| Crystal | Case | Theory | Remark | Result |
|---|---|---|---|---|
| amorphous SiO2 with 4.1 OH per nm², carrying the product of O-H* + Ru(acac)2(CO)2 → O-Ru(acac)(CO)2* + Hacac | reaction Ru(acac)(CO)2* + H2 → RuH(CO)2* + Hacac, supercell area of 1.45 nm² | ωB97M-V//r2SCAN+rVV10 | not checked against measurements; one patch of a glass that a learned potential made; the precursor's own reaction is doubtful; the slab has a lower form | barrier height measured from the adsorbed state 0.97 eV; transition-state level, with the zero of energy at the separated reactants 0.17 eV; adsorbed-product state energy with respect to the isolated reactants -0.97 eV; reaction energy from the separated reactants to the separated products 0.71 eV; reaction energy between isolated reactants and isolated products, surface annealed 0.45 eV; gaseous product desorption energy 1.68 eV |
| TiN(111) with NH adsorbed at full coverage in the would-be N positions of the next layer | reaction N-H* + MoF6 → N-MoF5* + HF, supercell area of 0.93 nm² | r2SCAN+rVV10 | this method missed its lab check on barriers | transition-state level, with the zero of energy at the separated reactants -0.45 eV |
| amorphous HfO2 with a surface F density of 6.7 nm⁻² | reaction [C6H6N]H* + Ru(EtCp)2 → [C6H6N]Ru(EtCp)* + EtCpH (Ru(EtCp)2 = bis(ethylcyclopentadienyl)ruthenium) at a full inhibitor layer of aniline (bound by aniline → aniline*; 3.3 per nm²), less one molecule per cell,, cell footprint 1.19 nm², gas pressure set to 10 Pa | transition-state theory on ωB97M-V//r2SCAN+rVV10 | not checked against measurements; an unconfirmed saddle; one patch of a glass that a learned potential made; other bonds change too; the slab has a lower form; with estimated vibrations | Arrhenius activation energy of the reaction from the adsorbed state at 250 °C 3.56 eV; log10 k_fwd (k_fwd in s⁻¹, adsorbed reactant) at 250 °C -21.0; log10 of the rate constant of the reverse reaction in s⁻¹ at 250 °C 2.1; log10 of the reactive uptake coefficient at 250 °C -28.5 |
| bare tungsten(110) | reaction Ta(NMe2)5 → Ta(NMe2)4* + NMe2* (Ta(NMe2)5 = pentakis(dimethylamido)tantalum) at a full inhibitor layer of aniline (bound by aniline → C6H6N* + ½ H2; 2.7 per nm²), less one molecule per cell,, cell footprint 1.48 nm², gas pressure set to 10 Pa | transition-state theory on r2SCAN+rVV10 | not checked against measurements; a product has no bond to the surface, and might desorb; the product can fall back, so it assumes a further step that takes 1 s; with estimated vibrations | log10 of the site-normalized net reaction rate in s⁻¹ at 150 °C, with competing channels neglected -15.8; log10 of the site-normalized net reaction rate in s⁻¹ at 250 °C, with competing channels neglected -16.2; log10 of the site-normalized net reaction rate in s⁻¹ at 350 °C, with competing channels neglected -16.5 |
| bare copper(111) | bis(acetylacetonato)dicarbonylruthenium adsorbed, cell footprint 1.48 nm², gas pressure set to 10 Pa | transition-state theory on r2SCAN+rVV10 | the adsorbed molecule has a nearly broken bond | lg θ_eq for molecular adsorption at 250 °C, with no reactions considered 0.0 |
| β-Si3N4(0001) with 6.0 OH and 6.0 NH per nm², carrying the product of O-H* + RuCpEt(CO)2 → O-Ru(C5H5)(CO)2* + C2H6 | H2 adsorbed, cell footprint 1.50 nm², gas pressure set to 10 Pa | transition-state theory on optB88-vdW//r2SCAN+rVV10 | not checked against measurements; the slab has a lower form | lg θ_eq for molecular adsorption at 250 °C, with no reactions considered -7.5 |
| (0001)-oriented Ru with a (2×2) superstructure of hcp-bound O (one O per four surface Ru atoms) | tricarbonyl(trimethylenemethane)ruthenium adsorbed on a full inhibitor layer of aniline (bound by aniline → C6H6N* + ½ H2; 4.0 per nm²), less one molecule per cell,, supercell area of 1.76 nm² | r2SCAN+rVV10 | not checked against measurements | molecular E_ads, negative for exothermic adsorption -1.03 eV |
| amorphous MoO3 with 4.1 OH per nm² (a model of molybdenum's native oxide), carrying the product of O-H* + Ru(acac)2(CO)2 → O-Ru(acac)(CO)2* + Hacac | reaction Ru(acac)(CO)2* + H2 → RuH(CO)2* + Hacac, cell footprint 1.46 nm², gas pressure set to 10 Pa | transition-state theory on optB88-vdW//r2SCAN+rVV10 | not checked against measurements; a lower path may exist; one patch of a glass that a learned potential made; the precursor's own reaction is doubtful | log10 of the site-normalized net reaction rate in s⁻¹ at 150 °C, with competing channels neglected -18.1; log10 of the site-normalized net reaction rate in s⁻¹ at 250 °C, with competing channels neglected -13.8; log10 of the site-normalized net reaction rate in s⁻¹ at 350 °C, with competing channels neglected -10.9; log10 of the site-normalized net reaction rate in s⁻¹ at 450 °C, with competing channels neglected -8.8 |